Calculated properties

## Ti5FeCo4 [P4/mmm]
r2SCAN results
N(E_F): 0.54 per eV per atom

## MoCrIr₆ [P-6m2]
r2SCAN results
volume-normalised absorption cross-section of a small spherical particle in water over 400–700 nm: 6.4 μm²/μm³
volume-normalised absorption cross-section of a small spherical particle in water over 700–1350 nm: 3.5 μm²/μm³